r²SCAN gives the (10-13) surface of HfTaN2 in P63/mmc a surface energy σ of 1.63 J/m2.
r2SCAN+rVV10 gives CuCo4Rh2Te12 in C2/m a formation enthalpy of -0.24 eV per atom.
r²SCAN gives BaHf3Ti6C6O6 in C2/m a ρ_calc of 6.57 g/cm³, an atomization energy per atom of 7.09 eV per atom and a total density of states (TDOS) at EF of 0.134 per eV per atom.
r²SCAN gives titanium gold boride (Ti2AuB) in Cmcm a magnetic moment of 0.00 μ_B/atom.
HSE predicts that TaVO2F6 in Amm2 has a computed smallest direct band-gap energy Eg,dir of 4.14 eV and a computed band gap in the presence of spin-orbit coupling of 4.14 eV.
r²SCAN gives the (0 0 1) surface plane of strontium titanium nitride (SrTiN2) in P4/nmm (remark: on (001), nearest to N and Sr) a dissociative adsorption barrier of gas-phase H2 (r2SCAN) of 0.07 eV and a transition-state (TS) energy for H2 splitting at the r2SCAN level of 0.07 eV.
HSE gives Sr7Sn23Sb2O32 in P1 a formation enthalpy of -1.57 eV per atom.
r2SCAN+U predicts that Mn3Si2O(PO4)6 in P-31c has a ρ_calc of 2.93 g/cm³ and a decomposition energy (negative if stable) of 1 meV per atom.
r²SCAN gives CsTa8Si2Te8 in P4/m a formation enthalpy of -0.68 eV per atom.
r²SCAN predicts that the W-Pt compound WPt3 in Pmmn has a shear modulus of 112 GPa and a Young's modulus of 299 GPa.
HSE06+D3 predicts that Ca2Hg5Cd5O10(OH)2Cl2 in P21/m has a computed band gap Eg of 2.85 eV.
r²SCAN gives the (0 1 0) surface plane of Pb2InTe2I in Cmcm a surface energy σ of 0.09 J/m2.
the study of doping limits (r2SCAN, against HSE06's band edges) gives Cs2GaAlSe3S in C2/c an E_pin(p-type) − E_VBM of -0.33 eV and an n-type doping limit below the conduction band minimum of 0.36 eV.
r2SCAN+rVV10 predicts that indium sulfide (InS) in P63/mmc has a shear modulus of 17 GPa and a Young's modulus of 44 GPa.
r2SCANh predicts that K6LaIrTa6O21 in R-3 has a computed band gap in the presence of spin-orbit coupling of 2.19 eV, a ρ_calc of 7.48 g/cm³ and a decomposition energy (negative if stable) of -3 meV per atom.
r²SCAN predicts that beryllium tungsten nitride (Be3WN4) in Pnma has a ρ_calc of 6.03 g/cm³, a decomposition energy (negative if stable) of 10 meV per atom and an atomization energy per atom of 5.78 eV per atom.
r2SCAN+rVV10 predicts that CsLa8Au2Ge2As5Te2 in P-3m1 has a formation enthalpy of -1.48 eV per atom.
r2SCAN+rVV10, without spin-orbit coupling, averaged at 300 K, over all directions gives calcium dysprosium oxide (CaDy2O4) in Fd-3m a mean hole effective mass mh* of 1.89 m₀.
r2SCAN+rVV10 gives Al4B6O15 in R3 a formation enthalpy of -2.92 eV per atom.
HSE06, as a correction to r2SCAN+rVV10 gives the (011) surface of CuAlF6 in P21/c an ionisation potential at the HSE06 level of 12.88 eV.
r²SCAN predicts that Ca2WTeO8 in P2/c has a high-frequency dielectric constant ε∞ (r2SCAN) of 3.46.
r²SCAN gives the (1 1 2) surface plane of Li4Zn5Ga2SiAs8 in P-42m (remark: may be polar) a surface energy σ of 0.76 J/m2.
r2SCAN+U gives a native O interstitial in barium calcium iron oxide (BaCaFe2O5) in P4/mmm a binding energy (BE) of one additional O atom of -0.14 eV, an effective volume of one added oxygen atom of 6.5 Å³, a Δμ_tot of the cell upon incorporation of a single O atom of 0.00 μ_B and a magnitude of the volume change on inserting one O atom of 6.5 Å³.
r²SCAN predicts that Heusler Ru2TaAl in Fm-3m (no spin) has a formation enthalpy of -0.83 eV per atom.